Calculated properties

Crystal	Space group	Theory	Mean atomic volume [A^3/atom]
Fe8Be8AlSi7	I4mm	r2SCAN	9.6